Computed values

BaZnOPo (space group P6₃mc)
functional: DFT (r2SCAN)
directional harmonic mean hole mass ⟨1/m_h*⟩⁻¹: 0.249 m_e

ordered BaTe₀.₂₅Se₀.₇₅ (space group R3̄m)
functional: DFT (r2SCAN)
directional harmonic mean hole mass ⟨1/m_h*⟩⁻¹: 0.677 m_e

Fr₂Rb₄I₅Br (space group C2/m)
functional: DFT-PBEsol
remark: doubtful
directional harmonic mean hole mass ⟨1/m_h*⟩⁻¹: 1.223 m_e

NaAlTe₂ (space group I4̄2d)
functional: DFT (r2SCAN)
directional harmonic mean hole mass ⟨1/m_h*⟩⁻¹: 0.518 m_e

SrPdH₂ (space group R3̄m)
functional: BEEF-vdW
directional harmonic mean hole mass ⟨1/m_h*⟩⁻¹: 0.401 m_e
polycrystalline shear modulus in the Voigt-Reuss-Hill approximation: 11.88 GPa
E_Hill: 31.84 GPa
elastic constant C11: 56.99 GPa
elastic constant C12: 21.11 GPa

AlGaPSb (space group Cc)
functional: DFT (LDA)
directional harmonic mean hole mass ⟨1/m_h*⟩⁻¹: 0.200 m_e
polycrystalline shear modulus in the Voigt-Reuss-Hill approximation: 41.91 GPa
E_Hill: 105.0 GPa
maximum phonon frequency at Γ (simulation cell): 431.7 cm⁻¹
Poisson's ratio (Hill): 0.253
estimated Vickers hardness (empirical correlation): 6.328 GPa

K₃NaH₂O₂Cl₂ (space group Pm)
functional: DFT (r2SCAN)
remark: doubtful
directional harmonic mean hole mass ⟨1/m_h*⟩⁻¹: 3.543 m_e

Na2PbSnCl6 (space group R3)
functional: r2SCAN+rVV10
directional harmonic mean hole mass ⟨1/m_h*⟩⁻¹: 1.887 m_e